Computed values

| Crystal | Space group | Method | Volume-normalized absorption cross section of a small nanosphere in water (400–700 nm) [μm²/μm³] | Volume-normalized absorption cross section of a small nanosphere in water (700–1350 nm) [μm²/μm³] |
|---|---|---|---|---|
| HfNi2Pt | P4/mmm | DFT (r2SCAN) | 7.5 | 1.6 |